Task: estimate the DFT-HSE06 result for an O vacancy with added 2 H near the interface of Al2SiO5 on GaN(0001) (0.8 Å into the amorphous Al2SiO5 from interface 1, the Ga face, (0001), of GaN against Al2SiO5) (remark: one site in one model; a lower structure may be missing; not checked against measurements).
Answer: binding energy (positive if bound) relative to 2 separate atoms of interstitial H 2.8 Å into the amorphous Al2SiO5 (Fermi level at mid-gap of GaN) -1.92 eV